Calculated properties

With LDA, we obtain for TaSiAs (P4/nmm) a density of states within about 0.2 eV of the Fermi level of 0.252 states/eV per atom.
Calculations on a 2D sheet of ScFeCl6 with MACE-MPA-0 (machine-learned potential) yield a formation energy of -1.53 eV/atom.
Calculations on the (010) facet of TaNbP2 (Pmm2) (11.6 Å film) with PBEsol yield a density of states within about 0.2 eV of the Fermi level of 0.459 states/eV per atom.
With PBEsol, we obtain for the (100) facet of TiAsTe (Immm) (7.1 Å film) a work function of 4.62 eV.
With HSE06@PBE, we obtain for Ge2SeTe (P21/m) a calculated smallest direct gap of 0.544 eV.
Calculations on Al2In2Sb3N (Cmm2) with r2SCAN yield a formation energy of -0.13 eV/atom.
With rev-vdW-DF2, we obtain for a neutral W interstitial in WMoSe4 (P-3m1) (36-atom cell) a largest shift of a host atom of 1.756 Å.
With PBEsol, we obtain for a slab cut parallel to the (110) plane of aluminium (about 7 Å thick) a work function of 4.02 eV.
Calculations on W substituting for Re in ThReB4 (Cmmm) (1 in 4) with PBEsol yield a density of states within about 0.4 eV of the Fermi level of 0.317 states/eV per atom.
Calculations on a neutral Mg vacancy (site 2 of 2) in Mg2CdZnO4 (Cm) (32-atom cell, from the pure elements) with r2SCAN yield a formation energy of 8.50 eV.
With WC, we obtain for a neutral Si vacancy (next to 1 Mo, 5 Si and 4 W) in WMoSi4 (P4/mmm) (24-atom cell, from the pure elements) (remark: doubtful: it includes the strain energy of another functional's geometry) a formation energy of 3.03 eV.
Calculations on Ga at the Zn position in ilmenite-type zinc metagermanate (1 in 8) with LDA yield a calculated widest gap near the Fermi level of 1.659 eV and a calculated gap between filled and empty levels of 0.000 eV.
Calculations on the (110) facet of elemental tantalum (Im-3m) (7.0 Å film) with PBE yield a density of states within about 0.2 eV of the Fermi level of 1.362 states/eV per atom.
Calculations on the (11-20) facet of Al5P3Sb2 (R3m) (4.1 Å film) with PBE yield a mean distance to the nearest neighbour of 2.379 Å, a distance between the film's outermost nuclei of 3.071 Å and a shortest distance between two atoms of 2.304 Å.
With PET-OMat-S (machine-learned potential), we obtain for the (11-20) facet of hexagonal indium mononitride (7.0 Å film) a surface energy of 1.26 J/m2.
With PET-OMat-S+D3(BJ) (machine-learned potential), we obtain for MgZn2Si3N6 (Cm) a volume of 10.6 Å³/atom.